DFT results

[r2SCAN] HfVF6 (space group Fm-3m): G = 36 GPa, Young modulus = 94 GPa
[AMSET, without screening, in r²SCAN with spin-orbit coupling] BaAg4Se3 (space group Cmcm), temperature: 600, carriers: holes, doping: 19: hole mobility at 600 K (AMSET) = 14 cm2/V·s, thermoelectric power from AMSET for 10¹⁹ holes/cm³ at 600 K = 310 μV/K, p-type PF_max (AMSET, 600 K) = 3.4 μW/(cm K²)
[an optimally tuned hybrid with spin-orbit coupling] delafossite YCuO2 (space group R-3m): calculated band gap Eg = 4.58 eV [experiment: YCuO2 (phase not stated): optical gap = 3.5 eV]
[Boltzmann equation in r²SCAN+rVV10] rock salt BaPo: off-diagonal share of the lattice thermal conductivity at 300 K from r2SCAN Boltzmann transport = 0.75 %, κL anisotropy (max/min) at 300 K from the r²SCAN phonon BTE = 1.00, κ_lat along the lowest-conductivity axis (T = 300 K, BTE, r²SCAN) = 6.48 W m⁻¹ K⁻¹, ⟨Γ/ω⟩ (phonon BTE, r2SCAN, 300 K) = 1.01 %, direction-averaged lattice contribution to the thermal conductivity at 300 K from Boltzmann transport theory at the r2SCAN level = 6.48 W m⁻¹ K⁻¹
[r2SCAN] (1 1 0)-oriented Nb5In surface (space group Cmmm): work function Φ = 4.23 eV
[r²SCAN+U] ScV2O6 (space group Cm): phonon mean free path at 50% cumulative lattice thermal conductivity at 300 K (BTE, r2SCAN+U) = 7.1 nm, four-phonon scattering fraction for heat-carrying modes at 300 K from the Boltzmann transport equation with r2SCAN+U = 11.8 %
[r2SCAN] (10-10)-oriented CdTi3N2 surface (space group P63/mmc): surface energy γ = 1.75 J/m²
[r2SCAN] Gd3GaO (space group Pm-3m): max. atomic moment = 7.01 μB, magnetisation μ0M = 0.00 T, spin polarization ratio at the Fermi energy (absolute value) = 0.00 %, energy gain of the FM state over the most stable alternative spin configuration = -24 meV per magnetic atom
[r2SCAN] (1 3 0)-oriented HfTi2C surface (space group Cmmm): surface energy γ = 2.11 J/m²
[r2SCAN] AgHg2InS4 (space group I-42m): ΔHf = -0.39 eV atom⁻¹
[r2SCAN] La6ZnSi2 (space group P-62m), (10-10) surface: work function Φ = 2.44 eV
[PBEsol, with the gap widened to HSE06's] SrCa3O4 (space group Pm-3m): electronic dielectric constant with a scissor shift to the HSE06 band gap = 3.4, static permittivity εs (HSE06-corrected band gap) = 22.9
[r²SCAN+U] Zn2CoTeO6 (space group C2/c) (remark: without LO-TO splitting): highest optical phonon frequency at Γ = 726 cm⁻¹
[HSE06] Ba2AmHfO6 (space group P4/mmm): calculated minimum direct energy gap = 2.62 eV
[r²SCAN+rVV10] CaBi2O6 (space group P-31m): bulk elastic modulus = 95 GPa
[r²SCAN+rVV10, for the best-conducting or the mean polarisation] 1T-NbTe2 (space group P-3m1) (remark: above a zero of ε1 at 0.92 eV that is too damped to count): lowest plasmon resonance energy (max-conductivity or avg. polarization) = 18.26 eV
[HSE06] In5As3Se3 (space group Pmm2): calculated minimum direct energy gap = 0.87 eV
[r2SCAN] CaY2Te4 (space group C2/m): calculated band gap Eg = 1.33 eV
[r2SCAN] PaAs2 (space group P4/nmm): magnetic moment = 0.00 μB per atom
[PBEsol] Co2ZnSi (space group P4/mmm): ρ = 8.13 g cm⁻³, formation energy with respect to competing phases = -14 meV atom⁻¹, DOS at the Fermi level = 0.53 per eV per atom
[r2SCAN] Ti5Mo3 (space group C2/m): G = 42 GPa, Young modulus = 116 GPa
[PBEsol] TiNi2 (space group Fd-3m): ρ = 7.57 g cm⁻³, formation energy with respect to competing phases = 99 meV atom⁻¹, DOS at the Fermi level = 1.29 per eV per atom
[r²SCAN with independent particles and HSE06's gap] NdCuTe2 (space group P21/c): polarization anisotropy of the absorption onset = 0.47 eV, high-frequency dielectric constant ε∞ in the independent-particle approximation = 11.37, theoretical maximum solar cell efficiency for a film 30 nm thick = 12.5 %, abs. coeff. (589 nm) = 14.13 per μm
[r2SCAN] NaGaGe2O6 clinopyroxene: largest eigenvalue of κ_lat (r2SCAN, phonon BTE, T = 300 K) = 4.68 W m⁻¹ K⁻¹, r2SCAN gain in phonon thermal conductivity at 300 K with all elements monoisotopic = 0.37 %
[r2SCAN] Sc3Ga5O12 (space group Ia-3d): ρ = 5.26 g cm⁻³, formation energy with respect to competing phases = 51 meV atom⁻¹, energy of cohesion = 5.72 eV atom⁻¹
[r²SCAN+D4] ZrAsTe (space group Immm): ρ = 6.82 g cm⁻³, formation energy with respect to competing phases = -9 meV atom⁻¹, DOS at the Fermi level = 0.11 per eV per atom
[r2SCAN] La3As2Se (space group Immm), (103) surface: surface energy γ = 0.63 J/m²
[PBEsol] ErNiGa4 (space group Cmcm) (remark: 4f moments left out): magnetic moment = 0.00 μB per atom
[r2SCAN] Zr5Si3 (space group I4/mcm): ρ = 5.91 g cm⁻³, formation energy with respect to competing phases = 68 meV atom⁻¹, energy of cohesion = 6.13 eV atom⁻¹, DOS at the Fermi level = 0.49 per eV per atom [experiment: Zr5Si3 (P63/mcm): density = 5.99 g/cm³]
[r2SCAN] Hf3SnO8 (space group P1): cell volume per atom = 11.7 Å3/atom
[DD-r²SCANH with spin-orbit coupling] Sc3TeI7 (space group P3m1): lowest direct band-to-band transition energy minus band gap in DD-r2SCANH = 0.01 eV
[r2SCAN] Sc3ZrO (space group R3m): cell volume per atom = 18.9 Å3/atom